{"compound": "Zr2CN", "space_group": "No. 123", "method": "PBE", "mean atomic volume [A^3/atom]": 12.6}
{"compound": "Fe3S4", "space_group": "No. 227", "method": "PBEsol", "density [g/cm3]": 4.946, "average nearest-neighbour interatomic distance [Å]": 2.136, "unit cell dimension a [Å]": 9.262, "average of the 4 shortest interatomic distances from the S site [Å]": 2.225, "measured": "Fe3S4 (greigite, Fd-3m): density = 4.08 g/cm³"}
{"compound": "rosiaite-type CaSb2O6", "method": "PBEsol", "remark": "without LO-TO splitting", "highest phonon wavenumber at q = 0 (without LO–TO splitting) [cm-1]": 648}
{"compound": "SrCuSb", "space_group": "P63/mmc", "method": "PBE", "electronic density of states near the Fermi level (within about 0.2 eV) [states/eV per atom]": 0.071}
{"compound": "MoCo3", "space_group": "No. 221", "system": "in the unit cell of TaCo3", "method": "PBEsol", "magnetic moment [Bohr magnetons per atom]": 0.16}
{"compound": "α-quartz SiO2", "space_group": "P3221", "system": "+2% uniaxial strain along [0001]", "method": "non-SCC DFTB (tight binding)", "E(ε) − E(0) [meV/atom]": 1.026, "axial stress under uniaxial loading (tensile positive) [GPa]": 1.339}
{"compound": "La2TiMnO6", "space_group": "No. 225", "method": "PBE", "magnetic moment [Bohr magnetons per atom]": 0.11}
{"compound": "CdSn2ZnO4", "space_group": "Imm2", "system": "at 1.5 GPa", "method": "r2SCAN+D3(BJ)", "unit cell dimension a [Å]": 5.411, "cell length b [Å]": 5.585, "c lattice constant [Å]": 8.342, "density [g/cm3]": 6.314, "average nearest-neighbour interatomic distance [Å]": 2.083, "shortest bond length from Zn to its first coordination sphere [Å]": 2.014}